amorphous oxide of Ga and Zn in the atomic ratio 1:5, O atom (bonded to 4 Zn; 3.04 Å from the defect) at an O vacancy holding one H (charge -1; as H on metal; the missing O was bonded to 4 Zn; nearest metals Zn at 1.6 Å, Zn at 1.7 Å, Zn at 1.7 Å, Zn at 2.2 Å and Zn at 3.5 Å) / r²SCAN (remark: not checked against measurements; a learned potential made the glass; metals trap two of the electrons, and in HSE06 such forms are almost never as stable as charge +1; without the cell's charged background, about 0.2 eV higher per unit of positive charge; with the core hole its sign may differ) / initial-state O 1s core-level binding energy shift relative to the O average in the defect-free film: -0.15 eV / initial-state chemical shift of the O 1s XPS binding energy from the same atom's defect-free value: 0.03 eV
gaseous Ir(C2H4)(CO), name: carbonyl(ethylene)iridium / G0W0@ωB97X-D3(BJ)//ωB97X-D3(BJ) (remark: not checked against measurements) / electron binding energy of occupied level 7, numbered downward from the highest with degenerate levels taken together: 9.5 eV / electron binding energy of occupied level 8, numbered downward from the highest with degenerate levels taken together: 11.6 eV / electron binding energy of occupied level 9, numbered downward from the highest with degenerate levels taken together: 13.6 eV / electron binding energy of occupied level 10, numbered downward from the highest with degenerate levels taken together: 15.1 eV / electron binding energy of occupied level 11, numbered downward from the highest with degenerate levels taken together: 15.5 eV / electron binding energy of occupied level 12, numbered downward from the highest with degenerate levels taken together: 16.1 eV
W(NtBu)2(NMe2)2 adsorbed on bare AlN(10-10), coverage 0.59 per nm², intact / r²SCAN+rVV10 (remark: at best metastable, as a reacted form is lower in r2SCAN+rVV10) / Bader charge on the adsorbate (net, positive for electron loss): -0.34 e / VL shift upon adsorption: -0.93 eV
amorphous InGaZnO4 with 6.9 OH per nm², band of the O-H stretch of hydrogen-bonded OH bonded to Al, Ga and In (one mode per cell) at the reacting site after the step O-H* + O-AlMe2* → (O)2AlMe* + CH4 (earlier: AlMe3 monomer binds at O-H and loses Me as CH4), 1.2 nm² cell / r²SCAN+rVV10 (remark: one small patch, and a learned potential made the glass; noisy force constants; the product may have lower forms) / Cartesian spring constant between the bonded atoms along the internuclear axis: 35.2 eV/Å²